Task: estimate the r²SCAN+U result for KFe3(HPO4)2(H2PO4)F2 (space group No. 15).
Answer: electrons per atom (filled shells, P 3p) 1.1, band centre from the valence band top (filled shells, P 3p) -7.22 eV, electrons per atom (filled shells, O 2p) 5.1, band centre from the valence band top (filled shells, O 2p) -5.02 eV, electrons per atom (filled shells, F 2p) 5.7 and band centre from the valence band top (filled shells, F 2p) -5.32 eV

Task: estimate the r²SCAN+rVV10 result for Ca5Mg3Cl16 (space group No. 8).
Answer: electrons per atom (filled shells, Cl 3p) 5.8 and band centre from the valence band top (filled shells, Cl 3p) -1.13 eV

Q: What does r²SCAN give for CaLa2Ta2N6 (space group No. 139)?
A: The electrons per atom (filled shells, La 5d) is 1.3, the band centre from the valence band top (filled shells, La 5d) is -3.24 eV, the electrons per atom (filled shells, La 4f) is 0.2, the band centre from the valence band top (filled shells, La 4f) is -2.40 eV, the electrons per atom (filled shells, Ta 5d) is 2.7 and the band centre from the valence band top (filled shells, Ta 5d) is -4.09 eV.

Task: estimate the r²SCAN result for Pt3In8Ga (space group No. 221).
Answer: electrons per atom (filled shells, Pt 5d) 9.0, band centre from the Fermi level (filled shells, Pt 5d) -3.57 eV, electrons per atom (filled shells, In 5s) 1.1, band centre from the Fermi level (filled shells, In 5s) -5.80 eV, electrons per atom (filled shells, In 5p) 1.9 and band centre from the Fermi level (filled shells, In 5p) -3.66 eV

Q: What does r²SCAN give for Fe3Pd12Ga (space group No. 123)?
A: The electrons per atom (filled shells, Ga 4p) is 2.0 and the band centre from the Fermi level (filled shells, Ga 4p) is -3.89 eV.

Q: What does r²SCAN+rVV10 give for 2H-GaS?
A: The electrons per atom (filled shells, Ga 4s) is 1.0, the band centre from the valence band top (filled shells, Ga 4s) is -6.95 eV, the electrons per atom (filled shells, Ga 4p) is 1.8, the electrons per atom (filled shells, S 3p) is 4.5 and the band centre from the valence band top (filled shells, S 3p) is -3.43 eV.

Task: estimate the r²SCAN result for Sr2MnPt3As4 (space group No. 115).
Answer: electrons per atom (filled shells, As 4p) 3.9 and band centre from the Fermi level (filled shells, As 4p) -3.97 eV

Task: estimate the r²SCAN result for Zr3Fe (space group No. 62).
Answer: electrons per atom (filled shells, Zr 4d) 3.1, band centre from the Fermi level (filled shells, Zr 4d) -1.71 eV, electrons per atom (filled shells, Fe 3d) 7.0 and band centre from the Fermi level (filled shells, Fe 3d) -1.86 eV

Task: estimate the r²SCAN result for BaSrAuGeSi2 (space group Fmmm).
Answer: electrons per atom (filled shells, Ba 5p) 6.0, band centre from the Fermi level (filled shells, Ba 5p) -13.78 eV, electrons per atom (filled shells, Au 5d) 9.7, band centre from the Fermi level (filled shells, Au 5d) -5.27 eV, electrons per atom (filled shells, Ge 4s) 1.5 and band centre from the Fermi level (filled shells, Ge 4s) -8.81 eV

Task: estimate the r²SCAN result for Pt2B (space group No. 14).
Answer: electrons per atom (filled shells, Pt 5d) 8.8, band centre from the Fermi level (filled shells, Pt 5d) -4.06 eV, electrons per atom (filled shells, B 2p) 2.5 and band centre from the Fermi level (filled shells, B 2p) -5.73 eV

Task: estimate the r²SCAN+rVV10 result for C15H13Cl3N3NdO (space group No. 2).
Answer: electrons per atom (filled shells, N 2p) 3.6, band centre from the valence band top (filled shells, N 2p) -4.02 eV, electrons per atom (filled shells, H 1s) 0.6, band centre from the valence band top (filled shells, H 1s) -5.85 eV, electrons per atom (filled shells, Nd 5d) 1.3 and band centre from the valence band top (filled shells, Nd 5d) -2.17 eV

Task: estimate the r²SCAN result for Li2SrOs2O7 (space group No. 139).
Answer: electrons per atom (filled shells, Os 5d) 5.3, band centre from the valence band top (filled shells, Os 5d) -4.97 eV, electrons per atom (filled shells, O 2p) 5.0 and band centre from the valence band top (filled shells, O 2p) -4.36 eV

Task: estimate the r²SCAN result for W3Al (space group No. 65).
Answer: electrons per atom (filled shells, W 5d) 5.0, band centre from the Fermi level (filled shells, W 5d) -3.13 eV, electrons per atom (filled shells, Al 3p) 2.3 and band centre from the Fermi level (filled shells, Al 3p) -4.28 eV

Q: What does r²SCAN+U+rVV10 give for CoSnF6·6H2O (space group No. 2)?
A: The electrons per atom (filled shells, O 2p) is 5.1, the band centre from the valence band top (filled shells, O 2p) is -4.67 eV, the electrons per atom (filled shells, H 1s) is 0.3, the band centre from the valence band top (filled shells, H 1s) is -7.85 eV, the electrons per atom (filled shells, F 2p) is 5.6 and the band centre from the valence band top (filled shells, F 2p) is -4.38 eV.

Q: What does r²SCAN+U give for FrNi(CO3)2 (space group No. 148)?
A: The electrons per atom (filled shells, Ni 3d) is 8.1, the band centre from the Fermi level (filled shells, Ni 3d) is -2.89 eV, the electrons per atom (filled shells, C 2p) is 1.4, the band centre from the Fermi level (filled shells, C 2p) is -6.43 eV, the electrons per atom (filled shells, O 2p) is 4.8 and the band centre from the Fermi level (filled shells, O 2p) is -3.59 eV.

Task: estimate the r²SCAN+rVV10 result for Ca4PuTe5 (space group No. 139).
Answer: electrons per atom (filled shells, Pu 6d) 2.0, electrons per atom (filled shells, Pu 5f) 5.7, band centre from the Fermi level (filled shells, Pu 5f) -0.69 eV, electrons per atom (filled shells, Te 5s) 1.8, band centre from the Fermi level (filled shells, Te 5s) -11.93 eV and electrons per atom (filled shells, Te 5p) 5.1

Task: estimate the r²SCAN result for Ba2Au6AlGe (space group Immm).
Answer: electrons per atom (filled shells, Ba 5p) 6.0, band centre from the Fermi level (filled shells, Ba 5p) -14.23 eV, electrons per atom (filled shells, Au 5d) 9.8, band centre from the Fermi level (filled shells, Au 5d) -4.68 eV, electrons per atom (filled shells, Al 3p) 2.9 and band centre from the Fermi level (filled shells, Al 3p) -3.40 eV

Q: What does r²SCAN+rVV10 give for C14H14O2S2 (space group C2/c)?
A: The electrons per atom (filled shells, C 2p) is 2.8, the band centre from the valence band top (filled shells, C 2p) is -5.43 eV, the electrons per atom (filled shells, H 1s) is 0.7, the band centre from the valence band top (filled shells, H 1s) is -5.85 eV, the electrons per atom (filled shells, O 2p) is 4.2 and the band centre from the valence band top (filled shells, O 2p) is -6.11 eV.

Task: estimate the r²SCAN result for ordered Zr1.5Ti0.5Bi (space group No. 71).
Answer: electrons per atom (filled shells, Bi 6p) 3.6 and band centre from the Fermi level (filled shells, Bi 6p) -3.75 eV

Task: estimate the r²SCAN+rVV10 result for K3YBi2S6 (space group C2/m).
Answer: electrons per atom (filled shells, K 3p) 6.0, band centre from the valence band top (filled shells, K 3p) -13.00 eV, electrons per atom (filled shells, Y 4d) 1.7, electrons per atom (filled shells, Bi 6s) 2.0, band centre from the valence band top (filled shells, Bi 6s) -9.45 eV and electrons per atom (filled shells, Bi 6p) 2.1

Q: What does r²SCAN+rVV10 give for Rb3LaY2Te6 (space group C2/m)?
A: The electrons per atom (filled shells, Te 5s) is 1.7, the band centre from the valence band top (filled shells, Te 5s) is -9.85 eV, the electrons per atom (filled shells, Te 5p) is 4.8 and the band centre from the valence band top (filled shells, Te 5p) is -1.48 eV.

Q: What does r²SCAN give for YCu3Zn (space group I4mm)?
A: The electrons per atom (filled shells, Y 4d) is 2.3, the band centre from the Fermi level (filled shells, Y 4d) is -2.36 eV, the electrons per atom (filled shells, Cu 3d) is 9.8, the band centre from the Fermi level (filled shells, Cu 3d) is -3.13 eV, the electrons per atom (filled shells, Zn 3d) is 9.9 and the band centre from the Fermi level (filled shells, Zn 3d) is -7.52 eV.

Q: What does r²SCAN+U give for Ce2AcUO8 (space group No. 47)?
A: The electrons per atom (filled shells, Ce 5d) is 1.3, the band centre from the valence band top (filled shells, Ce 5d) is -3.83 eV, the electrons per atom (filled shells, Ce 4f) is 0.8, the band centre from the valence band top (filled shells, Ce 4f) is -2.30 eV, the electrons per atom (filled shells, Ac 6d) is 1.1 and the band centre from the valence band top (filled shells, Ac 6d) is -3.47 eV.

Task: estimate the r²SCAN+rVV10 result for C2H8Cl6CuNZr (space group No. 14).
Answer: electrons per atom (filled shells, N 2p) 3.1, band centre from the valence band top (filled shells, N 2p) -8.00 eV, electrons per atom (filled shells, H 1s) 0.5, band centre from the valence band top (filled shells, H 1s) -5.75 eV, electrons per atom (filled shells, Cu 3d) 9.7 and band centre from the valence band top (filled shells, Cu 3d) -0.70 eV